Simulation summary

| Compound | Space group | Method | Site-resolved magnetic moment (Cu) [μB] | Site-resolved magnetic moment (Cr) [μB] | Site-resolved magnetic moment (Se) [μB] |
|---|---|---|---|---|---|
| K2CuCrSe4 | Fddd | r2SCAN+rVV10 | -0.12 | 1.53 | -0.08 |